First-principles data

CuAu-ordered InGaSb2 (space group P-4m2), +3.6% shear strain between [110] and [001] by CHGNet 0.3.0 (machine-learned potential) -> lowest zone-centre optic mode frequency (negative when imaginary) 35.03 cm⁻¹
ordered InP₀.₅As₀.₅ (space group P-4m2), under 1 GPa pressure by DFT-LDA -> lowest zone-centre optic mode frequency (negative when imaginary) 54.85 cm⁻¹
wurtzite LiBr (space group P63mc) by PBE+D3 -> lowest zone-centre optic mode frequency (negative when imaginary) 42.67 cm⁻¹
Sr₂N (space group R-3m), uniaxial strain ε = +2.4% along [0001] by DFT (r2SCAN) -> lowest zone-centre optic mode frequency (negative when imaginary) 100.6 cm⁻¹
Cu2CdO4 (space group Fd-3m) by SevenNet-0 (machine-learned potential) -> lowest zone-centre optic mode frequency (negative when imaginary) -104.9 cm⁻¹
Sc₂SeTe₂ (space group R-3m) by DFT-LDA -> lowest zone-centre optic mode frequency (negative when imaginary) 61.36 cm⁻¹
ZrHf₂S₆ (space group R-3), +2% isotropic strain within the (0001) plane by PBE+D3(BJ) -> lowest zone-centre optic mode frequency (negative when imaginary) 55.39 cm⁻¹
AlAsO₄ (space group I-4), uniaxial strain ε = -2% along [001] by DFT (PBEsol) -> lowest zone-centre optic mode frequency (negative when imaginary) 137.0 cm⁻¹, average electronic part of the relative permittivity 2.448, orientationally averaged refractive index in the long-wavelength limit 1.565, signed birefringence (n_ε − n_ω) 0.003; vs experiment: unstrained AlAsO4 (trigonal, P3121): refractive index 1.596 (at 589.6 nm)
ordered Mg₀.₅Zn₀.₅O (space group P3m1) by DFT (r2SCAN) -> lowest zone-centre optic mode frequency (negative when imaginary) 78.70 cm⁻¹, average electronic part of the relative permittivity 3.743, orientationally averaged refractive index in the long-wavelength limit 1.935, signed birefringence (n_ε − n_ω) -0.026
Co₂Rh (space group P-3m1) by DFT (r2SCAN) -> lowest zone-centre optic mode frequency (negative when imaginary) 103.7 cm⁻¹
PbZrSrBaO₆ (space group Pmmm) by SevenNet-0 (machine-learned potential) -> lowest zone-centre optic mode frequency (negative when imaginary) -133.0 cm⁻¹
ScAlN2 (space group R-3m) by DFT (PBE) -> lowest zone-centre optic mode frequency (negative when imaginary) 205.2 cm⁻¹, average electronic part of the relative permittivity 8.031